Relaxed structures from a DFT study of these cases:
- interstitial C in NbSi2 (P6222)
- interstitial C next to a vacancy of Nb in NbSi2 (P6222)
- C on Si's site in NbSi2 (P6222)
- interstitial C next to a vacancy of Si in NbSi2 (P6222)

They can include metastable forms and reference structures, such as a clean host or a free molecule. Learned potentials proposed many of the starting structures, and made any amorphous part.

A periodic cell (CNb80Si162), relaxed in r2SCAN:
243
Lattice="14.3803 0 0 -7.1902 12.4537 0 0 0 19.755" pbc="T T T"
C 12.495 2.923 0.69
Si 10.634 0.575 1.105
Si 1.169 0.69 1.091
Si 5.934 0.665 1.099
Nb 3.592 2.079 1.094
Nb 8.384 2.073 1.108
Si 1.297 3.495 1.091
Si 6.046 3.495 1.098
Si 10.742 3.548 1.09
Si -1.305 4.818 1.093
Si 3.536 4.807 1.096
Si 8.304 4.827 1.109
Nb 1.193 6.209 1.09
Nb 5.985 6.23 1.097
Nb 10.758 6.246 1.097
Si -1.151 7.649 1.086
Si 3.644 7.641 1.098
Si 8.433 7.66 1.101
Si -3.662 8.973 1.094
Si 1.137 8.951 1.094
Si 5.923 8.974 1.102
Nb -1.197 10.377 1.096
Nb 3.579 10.363 1.092
Nb 8.368 10.41 1.095
Si -3.539 11.797 1.083
Si 1.243 11.785 1.103
Si 6.024 11.822 1.134
Si -0.85 1.875 1.895
Nb 7.182 0 3.297
Nb 11.938 0.012 3.305
Si 4.785 1.33 3.295
Si 9.583 1.332 3.31
Si 2.322 2.776 3.296
Si 7.187 2.836 3.294
Nb 4.79 4.149 3.293
Nb 9.596 4.141 3.292
Nb 0.003 4.185 3.299
Si -2.407 5.463 3.276
Si 2.402 5.457 3.289
Si 7.182 5.472 3.299
Si -0.007 6.973 3.287
Si 4.791 6.988 3.294
Si 9.57 6.997 3.296
Nb -2.406 8.3 3.287
Nb 2.389 8.295 3.289
Nb 7.18 8.326 3.294
Si -4.807 9.638 3.294
Si -0.008 9.618 3.292
Si 4.787 9.631 3.293
Si -2.412 11.148 3.287
Si 2.396 11.14 3.297
Si 7.176 11.187 3.308
Nb -4.765 12.451 3.284
Si 12.01 2.795 3.461
Si 13.265 0.688 5.444
Si -6.081 11.834 5.449
Si 3.649 0.658 5.49
Si 8.432 0.653 5.497
Nb 1.212 2.07 5.528
Nb 5.994 2.073 5.491
Nb 10.764 2.066 5.537
Si -1.199 3.452 5.508
Si 3.524 3.491 5.474
Si 8.329 3.494 5.496
Si 1.257 4.804 5.484
Si 6.044 4.806 5.49
Si 10.84 4.797 5.494
Nb -1.208 6.219 5.479
Nb 3.594 6.23 5.489
Nb 8.387 6.225 5.49
Si -3.658 7.646 5.483
Si 1.136 7.639 5.488
Si 5.929 7.646 5.489
Si -1.151 8.959 5.484
Si 3.644 8.96 5.488
Si 8.44 8.965 5.485
Nb -3.606 10.382 5.487
Nb 1.188 10.375 5.487
Nb 5.981 10.369 5.492
Si -1.262 11.79 5.487
Si 3.54 11.799 5.509
Si 1.131 0.656 7.687
Si 5.929 0.653 7.683
Si 10.721 0.651 7.704
Nb 3.584 2.078 7.677
Nb 8.381 2.074 7.692
Nb 13.171 2.071 7.707
Si 1.247 3.487 7.681
Si 6.045 3.492 7.685
Si 10.842 3.501 7.701
Si -1.26 4.806 7.684
Si 3.536 4.805 7.68
Si 8.329 4.811 7.687
Nb -3.597 6.228 7.681
Nb 1.195 6.224 7.682
Nb 5.987 6.225 7.683
Si -1.146 7.639 7.679
Si 3.647 7.641 7.683
Si 8.442 7.646 7.68
Si -3.656 8.962 7.681
Si 1.138 8.958 7.683
Si 5.933 8.962 7.687
Nb -1.202 10.375 7.683
Nb 3.591 10.373 7.688
Nb 8.382 10.381 7.673
Si -3.546 11.793 7.68
Si 1.25 11.79 7.686
Si 6.037 11.816 7.655
Nb 2.396 -0.001 9.877
Nb 7.187 0.001 9.88
Si 0.001 1.313 9.882
Si 4.79 1.32 9.877
Si 9.584 1.319 9.883
Si 2.396 2.836 9.876
Si 7.186 2.836 9.88
Si 11.981 2.836 9.888
Nb -0.001 4.152 9.88
Nb 4.794 4.154 9.879
Nb 9.584 4.153 9.884
Si -2.398 5.472 9.88
Si 2.397 5.469 9.876
Si 7.188 5.471 9.879
Si -0.002 6.984 9.877
Si 4.791 6.985 9.877
Si 9.585 6.986 9.877
Nb -2.399 8.303 9.876
Nb 2.394 8.302 9.879
Nb 7.189 8.302 9.877
Si -4.797 9.622 9.872
Si -0.002 9.619 9.878
Si 4.793 9.62 9.879
Si -2.399 11.137 9.875
Si 2.393 11.136 9.882
Si 7.183 11.135 9.867
Nb 4.793 12.452 9.882
Si 3.654 0.657 12.069
Si 8.445 0.658 12.076
Si 13.241 0.656 12.073
Nb 1.201 2.075 12.072
Nb 5.993 2.074 12.072
Nb 10.786 2.074 12.076
Si -1.253 3.494 12.073
Si 3.539 3.494 12.071
Si 8.331 3.491 12.076
Si 1.258 4.81 12.073
Si 6.051 4.809 12.073
Si 10.843 4.81 12.077
Nb -1.198 6.228 12.073
Nb 3.596 6.228 12.072
Nb 8.389 6.226 12.073
Si -3.652 7.642 12.072
Si 1.141 7.642 12.073
Si 5.935 7.644 12.072
Si -1.142 8.96 12.072
Si 3.653 8.961 12.073
Si 8.447 8.96 12.07
Nb -3.594 10.376 12.069
Nb 1.198 10.378 12.075
Nb 5.993 10.376 12.071
Si -6.05 11.79 12.066
Si -1.255 11.794 12.072
Si 3.538 11.793 12.075
Si 1.148 0.657 14.26
Si 5.943 0.66 14.268
Si 10.733 0.659 14.267
Nb -1.197 2.076 14.263
Nb 3.603 2.073 14.263
Nb 8.396 2.076 14.273
Si 1.258 3.491 14.266
Si 6.056 3.493 14.266
Si 10.85 3.488 14.27
Si -1.253 4.81 14.264
Si 3.544 4.812 14.266
Si 8.334 4.811 14.268
Nb -3.594 6.226 14.271
Nb 1.202 6.224 14.269
Nb 5.996 6.226 14.266
Si -1.139 7.644 14.265
Si 3.657 7.646 14.266
Si 8.448 7.646 14.266
Si -3.649 8.961 14.266
Si 1.144 8.961 14.268
Si 5.938 8.962 14.267
Nb -5.985 10.377 14.263
Nb -1.192 10.378 14.267
Nb 3.6 10.379 14.268
Si -3.529 11.792 14.261
Si 1.262 11.797 14.27
Si 6.058 11.792 14.262
Si 0.018 1.304 16.436
Si 2.414 2.845 16.445
Nb 4.801 12.445 16.448
Nb 2.408 -0.001 16.453
Nb 7.201 0.009 16.467
Si 4.803 1.323 16.46
Si 9.614 1.328 16.465
Si 7.201 2.838 16.463
Si 11.999 2.851 16.476
Nb 0.008 4.161 16.451
Nb 4.807 4.157 16.458
Nb 9.592 4.158 16.458
Si -2.384 5.462 16.463
Si 2.408 5.476 16.46
Si 7.198 5.477 16.462
Si 0.002 6.987 16.461
Si 4.8 6.989 16.459
Si 9.589 6.987 16.463
Nb -2.394 8.301 16.459
Nb 2.403 8.308 16.459
Nb 7.194 8.309 16.463
Si -4.79 9.62 16.46
Si 0.004 9.62 16.462
Si 4.803 9.629 16.465
Si -2.387 11.14 16.46
Si 2.402 11.139 16.465
Si 7.199 11.136 16.46
Si 3.667 0.661 18.649
Si 13.247 0.7 18.629
Nb 1.242 2.075 18.599
Si 1.264 4.804 18.647
Si 10.835 4.829 18.641
Nb -3.592 10.381 18.65
Si 8.469 0.665 18.663
Nb 6.011 2.077 18.655
Nb 10.854 2.082 18.71
Si -1.133 3.324 18.72
Si 3.554 3.502 18.653
Si 8.343 3.5 18.66
Si 6.058 4.815 18.657
Nb -1.187 6.207 18.657
Nb 3.607 6.234 18.656
Nb 8.395 6.233 18.662
Si 1.149 7.636 18.654
Si -3.647 7.651 18.654
Si 5.937 7.657 18.659
Si -1.14 8.953 18.655
Si 3.653 8.962 18.655
Si 8.445 8.97 18.658
Nb 1.197 10.379 18.656
Nb 5.994 10.399 18.667
Si -6.039 11.816 18.662
Si -1.248 11.794 18.657
Si 3.568 11.792 18.657

A periodic cell (CNb80Si162), relaxed in r2SCAN:
243
Lattice="14.3803 0 0 -7.1902 12.4537 0 0 0 19.755" pbc="T T T"
Si 10.737 0.611 1.089
Si 1.08 0.674 1.082
Si 5.935 0.665 1.098
Nb 3.606 2.078 1.102
Nb 8.384 2.073 1.104
Si 1.234 3.466 1.103
Si 6.052 3.489 1.096
Si 3.523 4.8 1.096
Si 8.348 4.803 1.094
Nb -3.565 6.225 1.106
Nb 1.201 6.229 1.092
Nb 5.991 6.225 1.099
Si 3.646 7.641 1.098
Si 8.461 7.644 1.101
Si -1.139 7.667 1.097
Si -3.656 8.962 1.101
Si 1.149 8.962 1.099
Si 5.937 8.975 1.106
Nb -5.997 10.392 1.097
Nb -1.199 10.383 1.098
Nb 3.593 10.371 1.094
Si -3.555 11.808 1.093
Si 1.258 11.794 1.1
Si 6.067 11.852 1.134
Si 10.843 3.132 1.284
Si -1.172 4.985 1.252
Si -0.067 1.404 3.221
Nb 2.38 0.015 3.283
Si 4.794 1.32 3.293
Si 9.588 1.292 3.305
Si 12.13 2.669 3.273
Si 2.391 2.831 3.288
Si 7.195 2.834 3.294
Nb 0.012 4.139 3.324
Nb 9.6 4.142 3.289
Nb 4.799 4.152 3.287
Si -2.422 5.484 3.326
Si 2.396 5.462 3.286
Si 7.201 5.459 3.289
Si 0.004 6.991 3.302
Si 4.794 6.978 3.292
Si 9.59 6.981 3.291
Nb -2.403 8.302 3.291
Nb 2.392 8.298 3.295
Nb 7.196 8.291 3.293
Si -4.797 9.624 3.299
Si -0.005 9.625 3.293
Si 4.795 9.615 3.296
Si -2.407 11.146 3.289
Si 2.394 11.121 3.292
Si 7.189 11.12 3.307
Nb 4.786 12.425 3.332
Nb -0.003 12.451 3.292
Si 3.644 0.66 5.484
Si 8.441 0.655 5.492
Si 13.262 0.653 5.488
Nb 1.2 2.07 5.485
Nb 5.993 2.074 5.487
Nb 10.792 2.071 5.479
Si -1.262 3.495 5.501
Si 3.541 3.49 5.483
Si 8.336 3.486 5.487
Si 1.261 4.806 5.494
Si 6.052 4.809 5.486
Si 10.849 4.786 5.496
Nb -1.203 6.225 5.492
Nb 3.595 6.225 5.486
Nb 8.396 6.219 5.485
Si -3.654 7.644 5.489
Si 1.143 7.641 5.494
Si 5.934 7.641 5.487
Si -1.143 8.959 5.49
Si 3.651 8.956 5.491
Si 8.447 8.957 5.489
Nb -3.598 10.38 5.486
Nb 1.194 10.373 5.489
Nb 5.988 10.373 5.496
Si -6.053 11.801 5.486
Si -1.258 11.793 5.488
Si 3.534 11.789 5.497
Si 1.141 0.658 7.685
Si 5.933 0.658 7.683
Si 10.73 0.66 7.68
Nb -1.197 2.073 7.692
Nb 3.596 2.075 7.683
Nb 8.388 2.073 7.684
Si 1.256 3.486 7.681
Si 6.051 3.491 7.682
Si 10.842 3.483 7.687
Si -1.252 4.807 7.686
Si 3.537 4.806 7.681
Si 8.333 4.806 7.682
Nb -3.594 6.224 7.679
Nb 1.196 6.223 7.684
Nb 5.992 6.224 7.683
Si -1.144 7.645 7.685
Si 3.651 7.639 7.684
Si 8.445 7.639 7.682
Si -3.652 8.961 7.683
Si 1.14 8.959 7.685
Si 5.934 8.954 7.685
Nb -1.198 10.377 7.684
Nb 3.595 10.374 7.685
Nb 8.388 10.375 7.68
Si -3.539 11.796 7.682
Si 1.256 11.793 7.684
Si 6.048 11.796 7.682
Nb 2.397 -0.001 9.879
Nb 7.19 -0.001 9.878
Si 0.002 1.314 9.88
Si 4.794 1.317 9.878
Si 9.587 1.314 9.877
Si 2.398 2.833 9.877
Si 7.191 2.833 9.877
Si 11.983 2.832 9.878
Nb 0.002 4.15 9.877
Nb 4.794 4.15 9.878
Nb 9.587 4.15 9.878
Si -2.396 5.469 9.875
Si 2.398 5.467 9.878
Si 7.191 5.466 9.877
Si 0 6.986 9.878
Si 4.793 6.982 9.878
Si 9.589 6.984 9.875
Nb -2.397 8.304 9.878
Nb 2.397 8.301 9.879
Nb 7.191 8.3 9.878
Si -4.793 9.62 9.876
Si 0.001 9.619 9.878
Si 4.795 9.617 9.879
Si -2.397 11.137 9.877
Si 2.397 11.135 9.879
Si 7.19 11.134 9.877
Nb 4.793 12.451 9.877
Si 3.652 0.66 12.073
Si 8.446 0.659 12.074
Si 13.238 0.657 12.072
Nb 1.198 2.077 12.074
Nb 5.993 2.076 12.073
Nb 10.785 2.074 12.071
Si -1.255 3.489 12.066
Si 3.537 3.493 12.074
Si 8.333 3.492 12.072
Si 1.256 4.81 12.074
Si 6.049 4.809 12.074
Si 10.841 4.813 12.069
Nb -1.198 6.227 12.069
Nb 3.594 6.227 12.074
Nb 8.389 6.228 12.07
Si -3.651 7.644 12.072
Si 1.14 7.643 12.074
Si 5.934 7.644 12.073
Si -1.141 8.963 12.072
Si 3.653 8.961 12.074
Si 8.446 8.964 12.072
Nb -3.595 10.379 12.072
Nb 1.198 10.378 12.073
Nb 5.992 10.377 12.073
Si -6.049 11.795 12.074
Si -1.256 11.796 12.073
Si 3.537 11.794 12.074
Si -1.248 4.802 14.248
Si 1.138 0.664 14.267
Si 5.934 0.661 14.268
Si 10.73 0.657 14.269
Nb -1.2 2.077 14.264
Nb 3.592 2.076 14.269
Nb 8.393 2.078 14.271
Si 1.251 3.492 14.273
Si 6.048 3.493 14.268
Si 10.847 3.496 14.252
Si 3.536 4.812 14.271
Si 8.325 4.816 14.261
Nb -3.594 6.227 14.27
Nb 1.196 6.227 14.27
Nb 5.992 6.227 14.268
Si -1.139 7.645 14.263
Si 3.652 7.645 14.27
Si 8.439 7.647 14.26
Si -3.653 8.964 14.264
Si 1.141 8.962 14.269
Si 5.932 8.963 14.269
Nb -5.992 10.38 14.271
Nb -1.199 10.379 14.268
Nb 3.596 10.379 14.269
Si -3.536 11.795 14.266
Si 1.258 11.795 14.268
Si 6.046 11.796 14.265
Si 11.974 2.831 16.444
Nb 9.585 4.139 16.442
Si -2.361 5.48 16.426
Si 9.579 7.009 16.448
Nb 2.396 0.002 16.455
Nb 7.192 0.006 16.463
Si -0.008 1.293 16.466
Si 4.793 1.322 16.462
Si 9.59 1.309 16.465
Si 2.394 2.838 16.46
Si 7.189 2.835 16.462
Nb -0.012 4.163 16.473
Nb 4.795 4.154 16.467
Si 2.394 5.472 16.467
Si 7.195 5.466 16.463
Si -0.002 6.996 16.466
Si 4.797 6.987 16.463
Nb -2.392 8.308 16.459
Nb 2.395 8.302 16.464
Nb 7.191 8.311 16.463
Si -4.79 9.629 16.462
Si 0.002 9.625 16.462
Si 4.795 9.626 16.468
Si -2.396 11.143 16.463
Si 2.394 11.132 16.463
Si 7.182 11.142 16.467
Nb 4.792 12.449 16.465
Si 10.747 5.051 18.493
Nb 1.21 2.075 18.643
Nb 10.802 2.066 18.632
Si -1.129 3.173 18.611
Nb -1.216 6.232 18.648
Si 3.653 0.66 18.657
Si 8.457 0.658 18.659
Si 13.187 0.716 18.738
Nb 5.991 2.08 18.654
Si 3.542 3.494 18.662
Si 8.338 3.49 18.658
Si 1.257 4.799 18.666
Si 6.052 4.814 18.658
Nb 3.604 6.227 18.656
Nb 8.392 6.234 18.658
Si 1.126 7.637 18.653
Si -3.647 7.677 18.655
Si 5.934 7.654 18.661
Si -1.14 8.963 18.654
Si 3.649 8.958 18.658
Si 8.437 8.974 18.653
Nb -3.594 10.382 18.658
Nb 1.198 10.377 18.664
Nb 5.985 10.397 18.672
Si -6.034 11.793 18.652
Si -1.254 11.799 18.657
Si 3.538 11.798 18.651
C 11.936 4.12 19.742

A periodic cell (CNb81Si161), relaxed in r2SCAN:
243
Lattice="14.3803 0 0 -7.1902 12.4537 0 0 0 19.755" pbc="T T T"
Si 1.127 0.662 1.101
Si 5.923 0.671 1.106
Si 10.727 0.66 1.098
Nb 8.388 2.078 1.102
Nb 13.177 2.079 1.089
Si 1.251 3.496 1.095
Si 6.046 3.494 1.107
Si 10.842 3.494 1.096
Si -1.246 4.809 1.108
Si 3.529 4.817 1.104
Si 8.331 4.812 1.1
Nb -3.591 6.227 1.101
Nb 1.197 6.226 1.106
Nb 5.991 6.227 1.1
Si -1.141 7.644 1.1
Si 3.652 7.64 1.101
Si 8.445 7.644 1.099
Si -3.655 8.964 1.101
Si 1.139 8.961 1.098
Si 5.937 8.961 1.098
Nb -5.992 10.379 1.1
Nb -1.207 10.384 1.104
Nb 3.594 10.377 1.098
Si -3.549 11.802 1.114
Si 1.252 11.797 1.097
Si 6.047 11.793 1.098
Nb 3.539 2.106 1.237
Nb 2.405 0.092 3.302
Si -0.029 1.309 3.266
Si 4.827 1.305 3.321
Si 9.589 1.314 3.293
Si 7.191 2.835 3.297
Si 11.989 2.835 3.29
Nb 0.032 4.111 3.298
Nb 4.76 4.108 3.282
Nb 9.588 4.152 3.292
Si 2.397 5.428 3.29
Si -2.381 5.457 3.291
Si 7.181 5.459 3.293
Si 0.003 6.979 3.295
Si 4.792 6.978 3.29
Si 9.588 6.985 3.293
Nb -2.395 8.302 3.292
Nb 2.398 8.297 3.293
Nb 7.191 8.302 3.294
Si -4.792 9.617 3.294
Si 0.002 9.617 3.293
Si 4.794 9.618 3.292
Si -2.404 11.138 3.3
Si 2.398 11.131 3.293
Si 7.204 11.143 3.288
Nb 0.003 12.447 3.295
Nb 4.797 12.447 3.291
C 2.519 2.773 3.461
Nb 1.253 2.099 5.361
Si 3.498 3.457 5.401
Si 3.687 0.637 5.5
Si 8.451 0.658 5.487
Si 13.248 0.667 5.483
Nb 6.003 2.072 5.493
Nb 10.787 2.077 5.485
Si -1.252 3.49 5.478
Si 8.335 3.492 5.487
Si 1.257 4.819 5.485
Si 6.04 4.803 5.474
Si 10.846 4.81 5.485
Nb -1.194 6.224 5.485
Nb 3.597 6.217 5.477
Nb 8.385 6.224 5.483
Si -3.651 7.642 5.486
Si 1.144 7.639 5.484
Si 5.934 7.639 5.483
Si -1.139 8.958 5.489
Si 3.656 8.958 5.486
Si 8.45 8.962 5.485
Nb -3.593 10.374 5.489
Nb 1.203 10.374 5.488
Nb 6.002 10.381 5.481
Si -6.04 11.8 5.475
Si -1.244 11.785 5.489
Si 3.543 11.795 5.487
Si 1.153 0.681 7.649
Si 5.94 0.658 7.684
Si 10.732 0.659 7.679
Nb -1.195 2.079 7.675
Nb 3.598 2.078 7.661
Nb 8.391 2.075 7.681
Si 1.252 3.473 7.656
Si 6.045 3.494 7.677
Si 10.844 3.492 7.679
Si -1.254 4.806 7.677
Si 3.542 4.795 7.665
Si 8.33 4.81 7.68
Nb -3.594 6.227 7.681
Nb 1.2 6.218 7.676
Nb 5.991 6.224 7.677
Si -1.139 7.641 7.682
Si 3.654 7.638 7.678
Si 8.447 7.644 7.68
Si -3.651 8.959 7.682
Si 1.143 8.957 7.682
Si 5.936 8.961 7.679
Nb -5.987 10.386 7.675
Nb -1.195 10.376 7.684
Nb 3.597 10.376 7.68
Si -3.535 11.792 7.684
Si 1.259 11.793 7.683
Si 6.055 11.799 7.676
Nb 2.397 0.003 9.868
Nb 7.192 -0.001 9.878
Nb 11.987 0 9.874
Si 0.004 1.317 9.87
Si 4.792 1.32 9.871
Si 9.589 1.316 9.877
Si 2.4 2.832 9.868
Si 7.19 2.834 9.876
Si 11.987 2.833 9.873
Nb 0.004 4.148 9.869
Nb 4.794 4.151 9.875
Nb 9.588 4.15 9.875
Si -2.394 5.467 9.875
Si 2.401 5.464 9.868
Si 7.19 5.469 9.876
Si 0.003 6.982 9.876
Si 4.796 6.982 9.873
Si 9.588 6.985 9.876
Nb -2.395 8.302 9.877
Nb 2.399 8.299 9.876
Nb 7.192 8.304 9.875
Si -4.793 9.621 9.875
Si 0.003 9.618 9.878
Si 4.795 9.619 9.874
Si -2.395 11.137 9.879
Si 2.4 11.135 9.877
Si 7.194 11.138 9.872
Si 3.652 0.659 12.07
Si 8.447 0.659 12.073
Si 13.242 0.661 12.069
Nb 1.2 2.076 12.069
Nb 5.991 2.076 12.073
Nb 10.787 2.076 12.071
Si -1.253 3.493 12.068
Si 3.538 3.491 12.071
Si 8.331 3.492 12.072
Si 1.257 4.81 12.069
Si 6.049 4.809 12.072
Si 10.844 4.81 12.071
Nb -1.198 6.227 12.071
Nb 3.596 6.225 12.069
Nb 8.389 6.227 12.072
Si -3.652 7.644 12.072
Si 1.142 7.642 12.072
Si 5.935 7.643 12.071
Si -1.141 8.962 12.073
Si 3.654 8.961 12.071
Si 8.447 8.962 12.072
Nb -3.595 10.379 12.072
Nb 1.199 10.378 12.073
Nb 5.993 10.379 12.069
Si -6.046 11.796 12.07
Si -1.256 11.796 12.075
Si 3.54 11.795 12.071
Si 1.143 0.659 14.27
Si 5.932 0.661 14.272
Si 10.727 0.659 14.267
Nb -1.198 2.076 14.266
Nb 3.594 2.076 14.27
Nb 8.387 2.076 14.269
Si 1.255 3.492 14.268
Si 6.046 3.493 14.271
Si 10.842 3.493 14.267
Si -1.256 4.81 14.267
Si 3.538 4.81 14.269
Si 8.33 4.81 14.268
Nb -3.596 6.227 14.268
Nb 1.198 6.226 14.269
Nb 5.991 6.227 14.269
Si -1.142 7.644 14.269
Si 3.651 7.643 14.268
Si 8.445 7.644 14.268
Si -3.653 8.963 14.269
Si 1.14 8.961 14.268
Si 5.934 8.962 14.267
Nb -5.992 10.379 14.268
Nb -1.2 10.379 14.271
Nb 3.594 10.378 14.267
Si -3.54 11.797 14.271
Si 1.254 11.795 14.269
Si 6.049 11.796 14.266
Nb 2.398 0.005 16.473
Nb 7.187 0.001 16.467
Nb 11.982 -0.001 16.462
Si -0.001 1.318 16.463
Si 4.789 1.317 16.471
Si 9.584 1.317 16.463
Si 2.396 2.836 16.469
Si 7.186 2.833 16.467
Si 11.982 2.834 16.462
Nb -0.001 4.15 16.465
Nb 4.789 4.15 16.472
Nb 9.585 4.151 16.464
Si -2.397 5.469 16.463
Si 2.395 5.466 16.467
Si 7.188 5.468 16.465
Si -0.002 6.985 16.465
Si 4.791 6.983 16.464
Si 9.586 6.986 16.464
Nb -2.398 8.305 16.465
Nb 2.395 8.3 16.464
Nb 7.189 8.303 16.464
Si -4.793 9.623 16.467
Si -0.002 9.621 16.466
Si 4.792 9.62 16.463
Si -2.4 11.14 16.468
Si 2.394 11.136 16.463
Si 7.191 11.137 16.463
Si 3.64 0.686 18.7
Si 8.441 0.662 18.661
Si 13.234 0.66 18.655
Nb 1.191 2.076 18.66
Nb 5.987 2.08 18.667
Nb 10.781 2.077 18.657
Si -1.257 3.496 18.657
Si 3.543 3.47 18.688
Si 8.33 3.493 18.661
Si 1.247 4.805 18.669
Si 6.048 4.808 18.664
Si 10.841 4.813 18.659
Nb -1.202 6.229 18.66
Nb 3.593 6.219 18.663
Nb 8.388 6.228 18.659
Si -3.655 7.647 18.66
Si 1.138 7.643 18.66
Si 5.933 7.643 18.659
Si -1.144 8.964 18.662
Si 3.651 8.959 18.659
Si 8.445 8.963 18.66
Nb -3.599 10.39 18.666
Nb 1.196 10.379 18.659
Nb 5.989 10.378 18.658
Si -6.052 11.797 18.661
Si -1.263 11.803 18.665
Si 3.535 11.795 18.658
